Q: What does DFT (r2SCAN) give for VSi [Fm-3m]?
A: The elastic stiffness c44 is 0.90 GPa and the Poisson's ratio (Voigt–Reuss–Hill average) is 0.414.

Task: estimate the DFT-LDA result for fcc Ti.
Answer: elastic stiffness c44 55.43 GPa

Task: estimate the SevenNet-l3i5 (machine-learned potential) result for Zr6BiSb [P-6m2].
Answer: elastic stiffness c44 11.27 GPa

Task: estimate the revPBE result for Au [Fm-3m].
Answer: elastic stiffness c44 23.34 GPa, Poisson's ratio (Voigt–Reuss–Hill average) 0.437, longitudinal wave speed cL in a polycrystal 2.883 km/s, aggregate shear-wave velocity VS 0.964 km/s and Debye temperature from elastic constants 123.8 K
In the lab, it shows a C44 of 42 GPa (cubic, single crystal, 296.5 K), a Poisson's ratio of 0.4269 (cubic, 298 K), a longitudinal speed of sound of 3240 m/s, or 3.24 km/s (293 K, hard drawn), a transverse speed of sound of 1200 m/s, or 1.2 km/s (293 K, hard-drawn) and a Debye temperature of 165 K (low-temperature value).

Q: What does Stillinger-Weber (force field) give for Hg6SSe3Te2 [P3m1]?
A: The elastic stiffness c44 is 15.82 GPa, the Poisson's ratio (Voigt–Reuss–Hill average) is 0.347, the longitudinal wave speed cL in a polycrystal is 2.956 km/s, the aggregate shear-wave velocity VS is 1.430 km/s and the Debye temperature from elastic constants is 155.2 K.

Q: What does PET-MAD-S 1.6 (machine-learned potential) give for SiGe [R-3m]?
A: The elastic stiffness c44 is 42.42 GPa.

Q: What does PBE+D3(BJ) give for GaTe [P63mc]?
A: The elastic stiffness c44 is 10.97 GPa.

Q: What does PET-OMat-S (machine-learned potential) give for SbFeNi2O6 [R3]?
A: The elastic stiffness c44 is 75.28 GPa.